Calculated properties

Ag2Cu7Al3 intermetallic (space group No. 44), neutral point defect Ag_{Al} (next to 2 Ag and 10 Cu), 36-atom cell, μi = μi(pure element) / DFT-r2SCAN / E_f 1.08 eV
MnFe2Ni2 intermetallic (space group No. 123), (110) slab, d_slab = 5.2 Å / DFT-r2SCAN / surface energy 2.18 J/m²